DFT results

According to PET-OMAD-S (machine-learned potential), Y2ZnGe3 in P-6m2, No. 187 has a bulk modulus B of 79 GPa.
According to rigid-ion Morse (force field), SrCaO2 in R-3m (-1.5% biaxial strain in the (11-20) plane) has a strain-induced change in total energy of 3.901 meV per atom and a mean in-plane stress (negative in compression) of -2.791 GPa.
At the PBEsol level, Sn6STe5 in P-3m1, No. 164 (lattice fixed to that of Pb6STe5) (remark: without LO-TO splitting) shows a highest optical phonon frequency at Γ of 166 cm^-1.
According to PBEsol, Tl2SBr2Cl4 in I4/mmm, No. 139 has a me* of 0.43 m₀.
At the PBEsol level, MgRh2Al in P4/mmm, No. 123 shows a Debye temperature ΘD from the average sound velocity of 480.1 K.
According to HSE06, YPtPdIn in F-43m, No. 216 has a heat of formation of -1.07 eV atom⁻¹.
According to PET-OMAD-S (machine-learned potential), magnesium orthogermanate (Mg2GeO4) in Fd-3m, No. 227 (+2.4% strain applied along the [001] axis) has a direction-averaged lattice contribution to the thermal conductivity at room temperature of 26.96 W/(m·K), a κL perpendicular to c at room temperature of 27.91 W/(m·K), a lattice thermal conductivity parallel to c (300 K) of 25.05 W/(m·K) and a directionally averaged lattice thermal conductivity at room temperature without isotope scattering of 28.02 W/(m·K).
According to LDA, ordered In0.2Al0.8P0.8Sb0.2 in R3m, No. 160 has an atomic volume of 22.5 Å³/atom.
At the PBEsol level, Mg5O2Te3 in I-4m2, No. 119 shows a lowest q = 0 optical phonon frequency ν_opt (minus sign if imaginary) of 13.58 cm^-1, an average high-frequency dielectric constant of 5.656 and a polarization-averaged long-wavelength refractive index of 2.378.
At the MACE-MPA-0 (machine-learned potential) level, AuPt2Zn in I-4m2, No. 119 (-2% biaxial strain parallel to (001)) shows an atomic volume of 15.6 Å³/atom.
According to SevenNet-0+D3(BJ) (machine-learned potential), LaBiIn2O6 in Imm2, No. 44 has a lowest q = 0 optical phonon frequency ν_opt (minus sign if imaginary) of -79.54 cm^-1.
At the PBEsol level, Zr4PtCu in Cmmm shows a Debye temperature ΘD from the average sound velocity of 279.6 K.